crystal	space group	method	computed band-gap energy [eV]
magnesium carbodiimide (MgCN2)	P63/mmc, No. 194	DD-RSH-CAM	6.45